r2SCAN+D3(BJ) predicts that La2GaSn (Amm2) has an average DOS within approximately ±0.2 eV of the Fermi level of 0.935 states/eV per atom and an average Fermi velocity of 2.489 10⁵ m/s.
optB88-vdW predicts that TeS2 (C2) (+2.25% shear strain between [001] and [010]) has a calculated minimum direct band gap of 1.848 eV.
DFT-PBEsol predicts that Na2MnSnSTe3 (Cm) has a lowest optical phonon frequency at Γ (imaginary shown as negative) of 45.64 cm^-1.
DFT-r2SCAN predicts that Rb2AgAlI6 (Fm-3m) has a formation enthalpy of -1.14 eV atom⁻¹.
DFT-PBEsol predicts that Cd3Al3Bi3SeS2 (Cm) has a formation enthalpy of -0.29 eV atom⁻¹.
DFT-PBEsol predicts that RbBrF2 (P63/mmc) (-1% biaxial strain in the (0001) plane) has an atomic volume of 26.6 Å³/atom.
PET-MAD-S 1.6 (machine-learned potential) predicts that NaSnIrH6 (P3m1) has a formation enthalpy of -0.09 eV atom⁻¹.
RS-DDH predicts that GaAl2Sb3 (P3m1) (at 6 GPa) has a calculated bandgap of 1.34 eV.
DFT-PBEsol gives CuSn2Sb (R3m) an atomic volume of 23.7 Å³/atom.
r2SCAN+SOC predicts that Rh5InAl4 (P4/mmm) has an atomic volume of 13.9 Å³/atom.
DFT-PBEsol predicts that Pb2MgSSe2 (Imm2) (-0.75% [100] uniaxial strain) has an atomic volume of 24.8 Å³/atom.
BEEF-vdW gives Hf3TiC4 (I4/mmm) an average DOS within approximately ±0.2 eV of the Fermi level of 0.140 states/eV per atom.